Calculated properties

## initially bare Si0.5Ge0.5(100), with buckled dimers (p(2×2)), after adsorbing 9.8 Br per nm², 1.23 nm² cell
RPBE//r²SCAN+rVV10 results
remark: a rebuilt layer, which a real surface needn't reach; one random arrangement of the alloy; r2SCAN+rVV10 missed its lab check on level shifts
E_vac(modified) − E_vac(unmodified), each relative to the potential deep in the slab: 0.42 eV

## amorphous oxide of In and Zn in the atomic ratio 1:5, O atom (bonded to 4 Zn at 1.93 to 2.09 Å), pristine, quenched model 5
r2SCAN meta-GGA results
remark: such values missed their lab check; a learned potential made the glass
NQCC C_Q for ¹⁷O: -2.52 MHz
quadrupole asymmetry parameter η: 0.46